First-principles data

Task: estimate the r2SCAN0 result for tetragonal Ruddlesden-Popper Hf$_2$Sr$_3$O$_7$ in I4/mmm, no. 139.
Answer: theoretical band gap 6.45 eV